First-principles data

Calculations on butanal adsorbed on amorphous SiO2 with 2.1 OSiMe3 and 2.1 OH per nm² (coverage 0.69 per nm², intact) with HSE06-D3//r2SCAN+rVV10 (remark: not checked against measurements; one small patch, and a learned potential made the glass; the surface is metastable, as it has a lower form; at best metastable, as a reacted form is lower in r2SCAN+rVV10) yield an E$_{ads}$ (negative for stable adsorption) of -0.66 eV.
Calculations on interstitial H in a-InGaZnO$_{4}$ at a reduced density of 5.53 g/cm³ (sample #6 (168 atoms), Fermi level at the CBM, relative to ½H$_{2}$) with HISS (remark: a learned potential made the glass; not checked against measurements) yield an E$_{f}$ at the most stable site (q = +1) of -0.49 eV and a formation energy at the most stable site in charge state -1 (hydride only at charge -1) of 0.27 eV.
Calculations on the gas-phase reaction Pt(CO)3(NMe3) → Pt(CO)2(NMe3) + CO with a collision-limit estimate on ωB97M-V//PBE0-D3(BJ) (remark: not checked against measurements; at the collision or kT/h limit) yield a log10 of the upper limit to the high-pressure-limit rate constant (s⁻¹) at 300 °C of 13.1 and a log10 of the upper limit to the high-pressure-limit rate constant (s⁻¹) at 400 °C of 13.1.
With ωB97M-V//ωB97X-D3(BJ), we obtain for gaseous Ga(vinyl) (name: vinylgallium) (remark: more diffuse functions might bind the anion more; the ion is at best metastable) a Ga 4p component of the MO hosting the attached electron after geometry relaxation of the anion of 84 %, a C 2p component of the MO hosting the attached electron after geometry relaxation of the anion of 15 % and a root-mean-square radius of the excess electron's orbital at the optimized anion geometry of 2.7 Å.
With RPBE on rescaled r2SCAN geometries, we obtain for hydrogen hopping between interstitial positions in cubic platinum (Pt) [Fm$\bar{3}$m] (remark: the same calculation in r2SCAN missed its lab check on activation energies; run without spin, though r2SCAN would give the crystal moments) a 3D migration energy barrier E$_{m}$ without zero-point correction of 0.08 eV and an E$_{m}$ for 3D diffusion (incl. r2SCAN ZPE) of 0.07 eV.
With r²SCAN, we obtain for a sodium dopant on a tellurium site ($\mathrm{Na_{Te}}$) in alpha-tellurium dioxide (remark: this charge state isn't settled) a QTAIM charge of the Na atom with the defect in the +1 charge state of 0.91 e, a QTAIM charge of the Na atom with the defect in the -1 charge state of 0.90 e and a QTAIM charge of the Na atom with the defect in the -3 charge state of 0.89 e.
With r2SCAN ΔSCF on r2SCAN+rVV10 geometries, we obtain for a C atom (bonded to 3 H and N) of intact adsorbed HNEtMe on pristine (010) facet of Pnma NiSi (smallest lattice constant b) (coverage = 0.89/nm2) (remark: not checked against measurements; the thin slab distorts; the surface is metastable, as it has a lower form) a core-level C 1s binding-energy shift (relative to C bonded to 3 H and N in gaseous HNEtMe, after adding the adsorbate-free surface's work function) of -0.16 eV, an initial-state part of the C 1s shift (relative to C bonded to 3 H and N in gaseous HNEtMe, after adding the adsorbate-free surface's work function) of 2.12 eV and a final-state (screening) part of the C 1s shift (relative to C bonded to 3 H and N in gaseous HNEtMe, after adding the adsorbate-free surface's work function) of -2.28 eV.
Calculations on a single Au adatom on Au(111) under 1.5% biaxial tensile strain with transition-state theory on RPBE with r2SCAN+rVV10's prefactor (remark: not checked against measurements) yield an adatom hop rate per path along the easy diffusion direction at 25 °C of 9.4e+09 s⁻¹ and an adatom hop rate per path along the easy diffusion direction at 100 °C of 2.6e+10 s⁻¹.